the gas-phase oxidative addition Mo(CH2CHCH2)Cp(CO) + HCl → MoH(CH2CHCH2)CpCl(CO) by transition-state theory with Eckart tunneling on PBE0-D3(BJ)//ωB97X-D3(BJ) (remark: the same calculation in ωB97M-V missed its lab check on rates; part of the path wasn't followed, so the barrier may be higher; overstated, as the saddle lies below the reactants; may be far slower at low pressure) -> log10 of the rate constant in cm³ molecule⁻¹ s⁻¹ (100 °C, high-pressure limit) -9.4, log10 of the rate constant in cm³ molecule⁻¹ s⁻¹ (200 °C, high-pressure limit) -9.4, log10 of the rate constant in cm³ molecule⁻¹ s⁻¹ (300 °C, high-pressure limit) -9.5, log10 of the rate constant in cm³ molecule⁻¹ s⁻¹ (400 °C, high-pressure limit) -9.8
gas-phase reaction WCl5 + SiH3NHSiH3 → W(N(SiH3)2)Cl4 + HCl, second reactant: a molecular model of an imide bridge; surface modeled: silicon nitride by transition-state theory with Eckart tunneling on r2SCAN-D4//ωB97X-D3(BJ) (ωB97X-V for some structures) (remark: not checked against measurements; strong spin-orbit coupling is left out) -> log10 of the rate constant in cm³ molecule⁻¹ s⁻¹ (100 °C, high-pressure limit) -19.1, log10 of the rate constant in cm³ molecule⁻¹ s⁻¹ (200 °C, high-pressure limit) -18.4, log10 of the rate constant in cm³ molecule⁻¹ s⁻¹ (300 °C, high-pressure limit) -17.8, log10 of the rate constant in cm³ molecule⁻¹ s⁻¹ (400 °C, high-pressure limit) -17.3